{"compound": "Si-Ge bond-breaking step in wet etching of SiGe (modeled by the Si(GeH3)F2-GeH3 cluster) by liquid water", "system": "3 further explicit waters, in pure water, associative path", "method": "PBE0-D3(BJ)/SMD//B3LYP-D4", "remark": "this method missed its lab check", "Gibbs energy of the reactant complex relative to the separated reactants (25 °C) [kJ/mol]": 23.3, "Gibbs energy of the first transition state relative to the separated reactants (Si-O forms and 2 H transfers, 25 °C) [kJ/mol]": 48.0, "Gibbs energy of the first intermediate relative to the separated reactants (adduct, 25 °C) [kJ/mol]": 28.1, "Gibbs energy of the second transition state relative to the separated reactants (Si-Ge breaks, 25 °C) [kJ/mol]": 61.9, "Gibbs energy of the second intermediate relative to the separated reactants (with the bond broken and a new group on the center, 25 °C) [kJ/mol]": 41.4, "Gibbs energy of the product complex relative to the separated reactants (25 °C) [kJ/mol]": -75.3}
{"compound": "wet chemical oxidation of the In-Sb bond in InSb (cluster model InCl2(H2O)-SbH2) by aqueous Br2", "system": "3 further explicit waters, etchant at 1 mol/L, one-step oxidation", "method": "ωB97M-V/C-PCM//B3LYP-D4", "remark": "this method missed its lab check; includes the metal's uptake of water; the metal may hold too few waters", "Gibbs energy of the reactant complex relative to the separated reactants (25 °C) [kJ/mol]": 55.2, "Gibbs energy of the product complex relative to the separated reactants (25 °C) [kJ/mol]": -231.4}
{"compound": "the aqueous cleavage of the Si-Ge bond of Si(GeH3)2(OH)-GeH3 (a cluster model of SiGe) by OH⁻", "system": "3 further explicit waters, etchant at 1 mol/L, associative path", "method": "r²SCAN-D4/SMD//B3LYP-D4", "remark": "this method missed its lab check", "Gibbs energy of the reactant complex relative to the separated reactants (25 °C) [kJ/mol]": -21.0, "Gibbs energy of the first transition state relative to the separated reactants (Si-O forms, 25 °C) [kJ/mol]": 38.2, "Gibbs energy of the first intermediate relative to the separated reactants (adduct, 25 °C) [kJ/mol]": 7.8, "Gibbs energy of the second transition state relative to the separated reactants (Si-Ge breaks, 25 °C) [kJ/mol]": 17.6, "Gibbs energy of the second intermediate relative to the separated reactants (with the bond broken and a new group on the center, 25 °C) [kJ/mol]": -19.4, "Gibbs energy of the third transition state relative to the separated reactants (H transfer, 25 °C) [kJ/mol]": -17.9}
{"compound": "aqueous cleavage of the Si-N bond of SiF3-N(SiH3)2 (a cluster model of silicon nitride) by HO2⁻ (keeping its O-O bond)", "system": "3 further explicit waters, etchant at 1 mol/L, associative path", "method": "r²SCAN-D4/SMD//B3LYP-D4", "remark": "this method missed its lab check", "Gibbs energy of the reactant complex relative to the separated reactants (25 °C) [kJ/mol]": 21.6, "Gibbs energy of the first intermediate relative to the separated reactants (adduct, 25 °C) [kJ/mol]": -58.6, "Gibbs energy of the second transition state relative to the separated reactants (Si-O forms, 25 °C) [kJ/mol]": -26.7, "Gibbs energy of the second intermediate relative to the separated reactants (adduct, 25 °C) [kJ/mol]": -32.4, "Gibbs energy of the third transition state relative to the separated reactants (4 H transfers, 25 °C) [kJ/mol]": -9.7, "Gibbs energy of the third intermediate relative to the separated reactants (adduct, 25 °C) [kJ/mol]": -48.8}
{"compound": "Ge-H scission by F⁻(aq) (SiGe model cluster: Ge(SiH3)2(OH)-H)", "system": "3 further explicit waters, etchant at 1 mol/L, associative path", "method": "PBE0-D3(BJ)/SMD//B3LYP-D4", "remark": "this method missed its lab check", "Gibbs energy of the reactant complex relative to the separated reactants (25 °C) [kJ/mol]": 23.0, "Gibbs energy of the intermediate relative to the separated reactants (adduct, 25 °C) [kJ/mol]": 49.5, "Gibbs energy of the second transition state relative to the separated reactants (Ge-H breaks and 2 H transfers, 25 °C) [kJ/mol]": 137.5, "Gibbs energy of the product complex relative to the separated reactants (25 °C) [kJ/mol]": 43.1}
{"compound": "aqueous reaction Si(NH2)F2-N(SiH3)2 + F⁻ (Si–N cleavage, SiN_x cluster model)", "system": "3 further explicit waters, etchant at 1 mol/L, associative path", "method": "ωB97M-V/C-PCM//B3LYP-D4", "remark": "this method missed its lab check", "Gibbs energy of the reactant complex relative to the separated reactants (25 °C) [kJ/mol]": 33.7, "Gibbs energy of the first transition state relative to the separated reactants (Si-F forms, 25 °C) [kJ/mol]": 44.9, "Gibbs energy of the first intermediate relative to the separated reactants (adduct, 25 °C) [kJ/mol]": -16.1, "Gibbs energy of the second transition state relative to the separated reactants (Si-O forms and 2 H transfers, 25 °C) [kJ/mol]": 38.5, "Gibbs energy of the second intermediate relative to the separated reactants (adduct, 25 °C) [kJ/mol]": -42.2, "Gibbs energy of the third intermediate relative to the separated reactants (adduct, 25 °C) [kJ/mol]": 24.2}
{"compound": "oxidation of the Ge–Ge bond in the germanium cluster model GeF3–GeH3 by peracetic acid in aqueous solution", "system": "3 further explicit waters, etchant at 1 mol/L, multistep oxidation", "method": "ωB97M-V/C-PCM//B3LYP-D4", "remark": "this method missed its lab check", "Gibbs energy of the reactant complex relative to the separated reactants (25 °C) [kJ/mol]": 26.4, "Gibbs energy of the first transition state relative to the separated reactants (Ge-O forms, Ge-Ge breaks and H transfer, 25 °C) [kJ/mol]": 50.2, "Gibbs energy of the first intermediate relative to the separated reactants (with the bond broken and nothing in its place, 25 °C) [kJ/mol]": 9.4, "Gibbs energy of the second intermediate relative to the separated reactants (with the bond broken and nothing in its place, 25 °C) [kJ/mol]": 16.6, "Gibbs energy of the third intermediate relative to the separated reactants (with the bond broken and nothing in its place, 25 °C) [kJ/mol]": 9.9, "Gibbs energy of the fourth transition state relative to the separated reactants (Ge-O forms, Ge-O breaks, O-O breaks and H transfer, 25 °C) [kJ/mol]": 79.1}
{"compound": "Si-O bond breaking by F⁻(aq) in a cluster model of hydrogen silsesquioxane (SiH(OH)2-OSiH3)", "system": "3 further explicit waters, etchant at 1 mol/L, associative path", "method": "r²SCAN-D4/SMD//B3LYP-D4", "remark": "this method missed its lab check", "Gibbs energy of the reactant complex relative to the separated reactants (25 °C) [kJ/mol]": 6.1, "Gibbs energy of the first transition state relative to the separated reactants (Si-F forms, 25 °C) [kJ/mol]": 28.1, "Gibbs energy of the intermediate relative to the separated reactants (adduct, 25 °C) [kJ/mol]": 19.3, "Gibbs energy of the second transition state relative to the separated reactants (Si-O breaks, 25 °C) [kJ/mol]": 42.1, "Gibbs energy of the product complex relative to the separated reactants (25 °C) [kJ/mol]": 21.0}
{"compound": "the aqueous oxidation of the Si-Ge bond of Si(OSiH3)3-GeH3 (a cluster model of SiGe under its native oxide) by HO2⁻", "system": "3 further explicit waters, etchant at 1 mol/L, multistep oxidation", "method": "ωB97M-V/SMD//B3LYP-D4", "remark": "this method missed its lab check", "Gibbs energy of the reactant complex relative to the separated reactants (25 °C) [kJ/mol]": 23.8, "Gibbs energy of the intermediate relative to the separated reactants (adduct, 25 °C) [kJ/mol]": -9.4, "Gibbs energy of the second transition state relative to the separated reactants (Ge-O forms, Si-Ge breaks, O-O breaks and H transfer, 25 °C) [kJ/mol]": 30.6, "Gibbs energy of the product complex relative to the separated reactants (25 °C) [kJ/mol]": -474.7}
{"compound": "the aqueous cleavage of the Ge-Si bond of GeH2(SiH3)-SiH3 (a cluster model of SiGe) by water (helped by HF)", "system": "3 further explicit waters, etchant at 1 mol/L, direct path with no adduct", "method": "r²SCAN-D4/SMD//B3LYP-D4", "remark": "this method missed its lab check", "Gibbs energy of the reactant complex relative to the separated reactants (25 °C) [kJ/mol]": 29.6, "Gibbs energy of the transition state relative to the separated reactants (Si-F forms, Ge-O forms, Ge-Si breaks and H transfer, 25 °C) [kJ/mol]": 177.2, "Gibbs energy of the product complex relative to the separated reactants (25 °C) [kJ/mol]": 36.3}
{"compound": "F⁻-induced Si–O bond scission in the SiO2 model cluster Si(OH)3-OSi(OH)3 in water", "system": "6 further explicit waters, etchant at 1 mol/L, associative path", "method": "PBE0-D3(BJ)/SMD//B3LYP-D4", "remark": "this method missed its lab check", "Gibbs energy of the reactant complex relative to the separated reactants (25 °C) [kJ/mol]": -29.4, "Gibbs energy of the first transition state relative to the separated reactants (Si-F forms, 25 °C) [kJ/mol]": 17.0, "Gibbs energy of the intermediate relative to the separated reactants (adduct, 25 °C) [kJ/mol]": 8.5, "Gibbs energy of the second transition state relative to the separated reactants (Si-O breaks, 25 °C) [kJ/mol]": 36.3, "Gibbs energy of the product complex relative to the separated reactants (25 °C) [kJ/mol]": -0.7}
{"compound": "Si-O bond-breaking step in wet etching of SiO2 (modeled by the Si(OH)3-OSiH3 cluster) by liquid water", "system": "4 further explicit waters, in pure water, associative path", "method": "ωB97M-V/C-PCM//B3LYP-D4", "remark": "this method missed its lab check", "Gibbs energy of the reactant complex relative to the separated reactants (25 °C) [kJ/mol]": 12.9, "Gibbs energy of the first transition state relative to the separated reactants (Si-O forms and 2 H transfers, 25 °C) [kJ/mol]": 99.0, "Gibbs energy of the first intermediate relative to the separated reactants (adduct, 25 °C) [kJ/mol]": 91.2, "Gibbs energy of the second intermediate relative to the separated reactants (adduct, 25 °C) [kJ/mol]": 77.8, "Gibbs energy of the product complex relative to the separated reactants (25 °C) [kJ/mol]": 31.7}
{"compound": "the aqueous cleavage of the Si-Si bond of Si(SiH3)(CH3)(OH)-SiH3 (a cluster model of silicon with carbon) by water", "system": "3 further explicit waters, in pure water, direct path with no adduct", "method": "LC-ωPBE-D3(BJ)/SMD//B3LYP-D4", "remark": "this method missed its lab check", "Gibbs energy of the reactant complex relative to the separated reactants (25 °C) [kJ/mol]": 11.6, "Gibbs energy of the first transition state relative to the separated reactants (Si-O forms, Si-Si breaks and H transfer, 25 °C) [kJ/mol]": 119.9, "Gibbs energy of the intermediate relative to the separated reactants (with the bond broken and a new group on the center, 25 °C) [kJ/mol]": 95.6, "Gibbs energy of the product complex relative to the separated reactants (25 °C) [kJ/mol]": -78.3}
{"compound": "aqueous cleavage of the Hf-N bond of Hf(NH2)3-NHHf(NH2)3 (a cluster model of a nitrogen-rich nitride of Hf) by HF with H3O⁺", "system": "3 further explicit waters, etchant at 1 mol/L, its parts already together, a path on which the metal first binds the new group", "method": "LC-ωPBE-D3(BJ)/SMD//B3LYP-D4", "remark": "this method missed its lab check; includes the metal's uptake of water; the metal may hold too few waters; forms with a further bridge, which can be much lower, were left out", "Gibbs energy of the reactant complex relative to the separated reactants (25 °C) [kJ/mol]": -620.1, "Gibbs energy of the first transition state relative to the separated reactants (Hf-F forms, 25 °C) [kJ/mol]": -599.4, "Gibbs energy of the intermediate relative to the separated reactants (with the bond whole and a new group other than water on the metal, 25 °C) [kJ/mol]": -680.5, "Gibbs energy of the second transition state relative to the separated reactants (Hf-N breaks, 25 °C) [kJ/mol]": -633.8, "Gibbs energy of the product complex relative to the separated reactants (25 °C) [kJ/mol]": -666.1}
{"compound": "aqueous-phase reaction of HF with Si(OH)3-SiH3 (Si cluster model) that breaks the Si-Si bond", "system": "2 further explicit waters, etchant at 1 mol/L, associative path", "method": "r²SCAN-D4/SMD//B3LYP-D4", "remark": "this method missed its lab check", "Gibbs energy of the reactant complex relative to the separated reactants (25 °C) [kJ/mol]": 12.8, "Gibbs energy of the first transition state relative to the separated reactants (Si-F forms and 2 H transfers, 25 °C) [kJ/mol]": 46.3, "Gibbs energy of the intermediate relative to the separated reactants (adduct, 25 °C) [kJ/mol]": 40.4, "Gibbs energy of the second transition state relative to the separated reactants (Si-Si breaks and 2 H transfers, 25 °C) [kJ/mol]": 77.2, "Gibbs energy of the product complex relative to the separated reactants (25 °C) [kJ/mol]": -116.7}
{"compound": "aqueous cleavage of the Si-O bond of SiF3-OSO2OH (a cluster model of SiO2 in sulfuric acid) by HF", "system": "3 further explicit waters, etchant at 1 mol/L, associative path", "method": "r²SCAN-D4/SMD//B3LYP-D4", "remark": "this method missed its lab check", "Gibbs energy of the reactant complex relative to the separated reactants (25 °C) [kJ/mol]": -44.9, "Gibbs energy of the first transition state relative to the separated reactants (Si-F forms and 2 H transfers, 25 °C) [kJ/mol]": -27.5, "Gibbs energy of the intermediate relative to the separated reactants (adduct, 25 °C) [kJ/mol]": -60.4, "Gibbs energy of the product complex relative to the separated reactants (25 °C) [kJ/mol]": -59.1}